DFT results

formula & symmetry & case & functional & volume [Å³ per atom] \\
\hline
Pd6AlBBi & P-6 & under uniaxial strain of -2.4% in the [0001] direction & PBEsol & 14.6 \\